Calculated properties

Calculations on the initial uptake of (1-ethyl-1,4-cyclohexadiene)(ethylbenzene)ruthenium after the inhibitor butanethiol (100 Pa; a layer with a one-molecule gap in each cell wherever it stays) on clean TiN(100) vs. amorphous Si3N4 (4.3 NH2/nm², 4.3 NH/nm²) (precursor supplied at 10 Pa) with transition-state theory on r2SCAN+rVV10 (no better than guessing on published processes) (remark: this method missed its lab check on sticking probabilities; first steps on ideal surfaces, not a film's selectivity; one patch of a glass that a learned potential made; the slab has a lower form; this approach missed its lab check on selectivity; uptake on Si3N4 is rough; uptake on TiN(100) may be too low) yield a log10 of the uptake rate on TiN(100) over that on Si3N4 (250 °C) of -25.8 and a log10 of the uptake rate on TiN(100) over that on Si3N4 (350 °C) of -22.1.